First-principles data

r2SCAN meta-GGA run on Ti3MnRh2Al3 (space group P-62m) finished: G = 72.8 GPa, Young's modulus of elasticity = 191 GPa, Poisson ratio = 0.31, ρ_calc = 6.15 g/cm³, modulus of hydrostatic compression = 167 GPa, universal anisotropic index = 0.18